Computed values

We ran DFT-r2SCAN on a Cu-on-Zn substitution (Cu_Zn) in orthorhombic ZnPd3O6 in Cmmm, no. 65 (1 in 4) and found that its lattice parameter along the a axis is 7.126 Å, its b is 9.901 Å, its lattice constant c is 3.106 Å, its mean dopant-site bond length (CN = 8) is 2.272 Å and its relative change in volume per atom is -0.093 %.
We ran mBEEF on ZrIrPdAl in F-43m and found that its DOS near EF (about ±0.4 eV) is 0.533 states/eV per atom.
When a neutral Tl-site vacancy (V_Tl) in monoclinic PbTl2NiO6 in C2, no. 5 (30-atom cell) is calculated with DFT-r2SCAN, the DOS near EF (about ±0.4 eV) is 0.136 states/eV per atom, the spin polarisation near the Fermi level is -40.04 %, the cell spin magnetic moment is 3.001 Bohr magnetons and the maximum site-projected spin moment is 0.819 Bohr magnetons.
When the monoclinic ordered Sn0.25Ge0.75(100) surface in C2, no. 5 (16.7 Å film, hydrogen-capped) is calculated with DFT-HSE06, the calculated bandgap is 0.88 eV.
We ran DFT-r2SCAN on a Cd-on-Al substitution (Cd_Al) in hexagonal Al3Pt2Y in P6/mmm, no. 191 (1 in 18) and found that its lattice parameter along the a axis is 5.384 Å, its lattice constant c is 4.197 Å, its mean dopant-site bond length (CN = 8) is 2.736 Å and its relative change in volume per atom is 0.939 %.
We ran PET-OMat-S (machine-learned potential) on tetragonal CuAg3La4 in P4/mmm, no. 123 and found that its V/N is 27.2 Å³ per atom.
When PdNiCuGa in I-4m2 is calculated with DFT-HSE06, the DOS near EF (about ±0.4 eV) is 0.223 states/eV per atom.
When IrBiS in Pca21 is calculated with DFT-PBEsol, the formation energy is -0.30 eV per atom.